Simulation summary

Ti$_{3}$Mo$_{2}$Zn (101) (space group P4/mmm), 9.0 Å slab | AM05 (remark: doubtful: it includes the strain energy of another functional's geometry) | specific surface energy: 2.59 J/m^2
BeHgS$_{2}$ (010) (space group Pmn2$_{1}$), 22.9 Å slab | DFT-LDA (remark: doubtful: it includes the strain energy of another functional's geometry) | specific surface energy: 0.54 J/m^2
Ba$_{2}$Ag$_{2}$CoO$_{2}$Se$_{2}$ (space group I4/mmm) | DFT (PBEsol) | magnetization M: 0.26 μB/atom
Ca$_{2}$W$_{2}$N$_{5}$ (space group C2/m) | r2SCAN+D3(BJ) | electronic DOS in a window of about ±0.2 eV centered on the Fermi energy: 0.171 states/eV per atom
La$_{3}$Sn$_{4}$Bi (space group I4/mcm), substitutional magnesium impurity at the tin site (Mg$_{Sn}$), 1/16 substitution | DFT (PBEsol) | energy of substitution: 0.37 eV
Ba$_{5}$SrTiO$_{8}$ (space group Immm) | HSE06 hybrid DFT | calculated band gap: 3.49 eV
USi3 (space group Pm-3m), Gd substituting for U, 1 in 8 | DFT (PBEsol) | energy of substitution: 0.27 eV
Pb$_{2}$CdSnS$_{4}$ (space group Pmm2), neutral tin antisite on the cadmium site (Sn$_{Cd}$), relative to the pure elements, supercell of 32 atoms | PET-OMat-S (machine-learned potential) | defect formation energy: 0.13 eV
Y$_{2}$Pd$_{2}$In (100) (space group P4/mbm), 15.3 Å slab | HSE06 hybrid DFT | E$_{vac}$ − E$_{F}$: 3.18 eV
CaCu$_{8}$As$_{4}$ (space group I4/m), neutral interstitial copper (Cu$_{i}$), 26 atoms per supercell | r2SCAN meta-GGA | largest atomic shift in the host crystal: 0.673 Å
BaGa$_{2}$Al$_{4}$ (space group Cmmm) | r2SCAN meta-GGA | formation enthalpy: -0.26 eV/atom
MgZrPdAg (space group F$\bar{4}$3m), neutral magnesium antisite on the zirconium site (Mg$_{Zr}$), 32 atoms per supercell | HSE12 | electronic DOS in a window of about ±0.4 eV centered on the Fermi energy: 0.482 states/eV per atom
ZrTaSi, (001) thin film, ≈7-Å-thick layer with the outermost Zr substituted by Nb, indices in the ordered crystal's lattice basis | r2SCAN meta-GGA | E$_{vac}$ − E$_{F}$: 3.76 eV
PbZr$_{3}$O$_{7}$ (space group P2$_{1}$/m), substitutional fluorine impurity at the oxygen site (F$_{O}$) (site 6 of 7), 1/28 substitution | DFT-LDA (remark: doubtful: it includes the strain energy of another functional's geometry) | energy of substitution: 1.94 eV
CdSiP2 (space group I-42d), Sb substituting for P, 1 in 16 | HSE06 hybrid DFT | a: 5.738 Å | lattice parameter c: 10.56 Å | average distance from the dopant site to its 4 nearest neighbors: 2.619 Å | ΔV/V (per-atom volumes): 2.246 %
Y$_{2}$Sc$_{4}$AlN$_{7}$ (space group R$\bar{3}$m), neutral interstitial lithium atom (Li$_{i}$), relative to the pure elements, supercell of 42 atoms | r2SCAN+SOC | defect formation energy: 2.05 eV
TaV2Fe3 (space group P4/mmm) | r2SCAN meta-GGA | volume per atom: 12.3 A^3/atom
CoNi$_{2}$Au$_{3}$Sn$_{6}$ (100) (space group C2/m), 19.0 Å slab | DFT (PBEsol) | electronic DOS in a window of about ±0.2 eV centered on the Fermi energy: 0.580 states/eV per atom
Ni3Sn-type La$_{3}$Al (0001) (space group P6$_{3}$/mmc), 8.1 Å slab | WC | E$_{vac}$ − E$_{F}$: 2.59 eV
BaVF$_{6}$ (11$\bar{2}$0) (space group R$\bar{3}$), 3.7 Å slab | WC | largest local spin magnetic moment μ$_{spin}$: 0.928 μB
SnGe$_{4}$ (space group I4$_{1}$/a), substitutional indium impurity at the tin site (In$_{Sn}$), 1/6 substitution | PET-MAD-S 1.6 (machine-learned potential) | energy of substitution: -0.07 eV
BaSbSe2F (space group P21/c), Rb substituting for Ba, 1 in 8 | r2SCAN+D3(BJ) | calculated largest energy gap near the Fermi level: 1.406 eV | calculated highest occupied to lowest unoccupied eigenvalue gap: 0.000 eV
Pd$_{4}$NiAl$_{5}$ (space group P4/mmm), substitutional indium impurity at the aluminum site (In$_{Al}$) (site 1 of 3), 1/20 substitution | r2SCAN meta-GGA | energy of substitution: 1.01 eV
RuTlF$_{6}$ (11$\bar{2}$0) (space group R$\bar{3}$m), 15.5 Å slab | r2SCAN meta-GGA | ionisation energy: 8.33 eV